DFT results

At the DFT-PBEsol level, TaNi5 (P-62m) shows a bulk modulus K of 241 GPa. At the PET-OMat-S (machine-learned potential) level, Zn2Ni3In (R-3m, no. 166) shows a bulk modulus K of 104 GPa. At the SCAN level, Ba2LuAsO6 (Fm-3m, no. 225) (remark: doubtful: it includes the strain energy of another functional's geometry) shows an E_form of -2.9 eV atom⁻¹. According to DFT-PBEsol, Sn7Se2Te5 (C2/m) (+3% shear strain between [100] and [010]) has a softest optical mode frequency at q = 0 (negative if unstable) of -26.67 cm-1.